Simulation summary

We ran HISS on interstitial H in non-crystalline In-Ga oxide of metal ratio In:Ga = 1:5 (number of atoms: 180, sample index: 8, Fermi level: CBM, reference: ½H2) (remark: a learned potential made the glass; not checked against measurements) and found that its defect formation energy at the lowest-energy site (q = -1, only the hydride counted for q = -1) is 0.01 eV. We ran transition-state theory on RPBE with r2SCAN+rVV10's prefactor on one adsorbed V atom on an Pt(111) substrate (remark: the same calculation in r2SCAN+rVV10 missed its lab check on barriers; functionals disagree on its spin) and found that its single-path hopping rate in the most favourable direction at 25 °C is 1.3e+06 s⁻¹, its single-path hopping rate in the most favourable direction at 100 °C is 2.6e+07 s⁻¹, its single-path hopping rate in the most favourable direction at 250 °C is 7.4e+08 s⁻¹ and its single-path hopping rate in the most favourable direction at 400 °C is 4.8e+09 s⁻¹. We ran ωB97X-D3(BJ) on the transition state of the gas-phase protolysis MoO2(acac)2 + CH3OH → MoO2(CH3O)(acac) + Hacac (singlet path; Hacac: acetylacetone (enol), acac: acetylacetonate) and found that its r(Mo–O) for the bond being broken is 2.15 angstrom, its Mayer bond order for the Mo-O bond being cleaved is 0.38, its r(H–O) for the bond being broken is 1.18 angstrom, its Mayer bond order for the H-O bond being cleaved is 0.52, its r(Mo–O) for the bond being formed is 2.02 angstrom and its MBO(Mo···O) for the bond being formed is 0.59. When the loss of one H atom from adsorbed CH3CHCH2 to the Ir(211) surface, leaving CH2CHCH2* and H*, at a CO precoverage of 7.3 per nm² (lateral cell area: 1.09 nm²) is calculated with optB88-vdW//rev-vdW-DF2 (remark: the same calculation in rev-vdW-DF2 missed its lab check on clean surfaces' barriers; the layer rearranges into a higher form than its reference, and a lower one may exist; the layer has a lower arrangement that the search missed; the barrier may be too high, as the path starts above the reactants' lowest state), the ETS − EIS, with the adsorbed reactant as initial state is 0.52 eV. When an O vacancy near the interface of HfO2 on GaAs(110) (2.0 Å into the amorphous HfO2 from interface 1, the upper (110) face of GaAs against HfO2, at a site bonded to 3 Hf) is calculated with TASK (remark: one site in one model; a lower structure may be missing; the same calculation in HSE06 missed its lab check), the defect transition level (+2/+1) above EV of GaAs is 0.24 eV. When F on N's site next to a vacancy of Ga in wurtzite GaN in P63mc (in its lowest form at each charge) is calculated with DD-r2SCAN (remark: not checked against measurements), the (0/−) charge transition level above the VBM is 1.85 eV, the dε(0/-1)/dP, referenced to the VBM is -1 meV/GPa and the pressure coefficient of the depth of the (0/-1) charge transition level below the conduction band edge is 38 meV/GPa. When the reaction Hf(CH3)2(Cp)* → Hf(CH3)2* + (Cp)* on Hf/N-terminated HfN(100) is calculated with rev-vdW-DF2 (remark: this method missed its lab check; a much lower path may exist; no saddle, and the path may rise further), the peak energy of the proposed reaction pathway with respect to the adsorbed reactant is 2.06 eV. We ran HSE06 ΔSCF on r2SCAN geometries on a Zn atom (neighbours O at 1.92, 1.92 and 1.93 Å; H at 1.67 Å; nearest metal Zn at 2.62 Å; 1.67 Å from the defect) at an O vacancy holding two H (charge +2; as one H on metal and a hydroxyl; the missing O was bonded to 1 In, 1 Ga and 2 Zn; nearest metals Zn at 1.9 Å, Zn at 2.0 Å, Ga at 2.2 Å, In at 2.4 Å and Ga at 3.5 Å) in amorphous 1:4:1 indium-gallium-zinc oxide (remark: not checked against measurements; a learned potential made the glass; the structure isn't a minimum in HSE06; without the cell's charged background, about 0.2 eV higher per unit of positive charge) and found that its Zn 2p core-level binding energy shift relative to the Zn average in the defect-free film is 0.46 eV. We ran CCSD(T)//ωB97X-D3(BJ) on the gas-phase ion-pair formation e⁻ + Rh(CO)(NH3) → Rh(NH3)⁻ (as loosely held pieces) + CO⁺ + e⁻ (remark: not checked against measurements) and found that its 0 K thermochemical threshold energy is 16.22 eV. We ran r2SCAN-D4//ωB97X-D3(BJ) on the gas-phase proton-transfer reaction WOF3I + HI → WOF2I2 + HF (remark: the same calculation in ωB97M-V missed its lab check on activation energies) and found that its 298 K activation enthalpy for the singlet channel measured from the separated-reactant asymptote is 40.5 kJ mol⁻¹. When the aqueous cleavage of the Si-N bond of Si(OPO(OH)2)(OH)2-NHSiH3 (a cluster model of nitride in phosphoric acid) by two HF (associative route in 1 M pre-associated etchant with 3 extra explicit solvent waters) is calculated with LC-ωPBE-D3(BJ)/SMD//B3LYP-D4 (remark: this method missed its lab check; ωB97M-V's Si-N barriers are far below those from measured etch rates), the effective activation Gibbs energy at 25 °C (maximum rise above the lowest preceding minimum, reactants included) is 36.3 kJ mol⁻¹ and the per-bond log10 TST rate (rate in s⁻¹) for 1 M preassociated etchant at T = 25 °C is 6.4. We ran PBEsol on HSE06 geometries on Sr on Hf's site next to Ti on Hf's site in HfZrO4 in Pc (polar orthorhombic phase, Hf and Zr in alternate (001) planes, charge -1, spin 1/2, about C1 symmetry, nucleus: Zr with 7 O at 2.02 to 2.30 Å, 3.97 Å from the atom with the most spin) (remark: this charge is never the stable one) and found that its CQ(⁹¹Zr) is 22.3 MHz and its atomic spin population (Voronoi partitioning) is 0.010 electrons.